Calculated properties

formula  symmetry  system  theory  relaxation-induced stabilization energy [eV]  avg. in-island bond length ⟨d⟩ [Å]  mean height ⟨h⟩ measured from the clean terrace [Å]
Ti  P63/mmc  triangular Ti island of 6 atoms on the (0001) surface, no reconstruction, monatomic height, on regular lattice sites, (6×6) surface cell, bounded by A-type steps with square microfacets  PBEsol  0.99  2.800  2.17